Calculations on a sodium–nitrogen defect pair (Naᵢ–N_O) in alpha-quartz SiO₂ (q = +1, point group C1) with DFT (r2SCAN) yield an average distance between the defect N atom and 2 neighboring Si atoms of 1.723 Å and a total spin magnetic moment of 1 μ_B.